Computed values

Task: estimate the r2SCAN+rVV10 result for titanium-doped Hf₀.₂₅Zr₀.₇₅O₂, monoclinic P21/c polymorph, 3.12% cation-site doping (fully relaxed, single Zr₂₄Hf₇TiO₆₄ SQS).
Answer: mean Born charge of titanium 5.16 e, mean Born charge of zirconium 5.29 e, mean Born charge of hafnium 5.22 e and mean Born charge of oxygen -2.64 e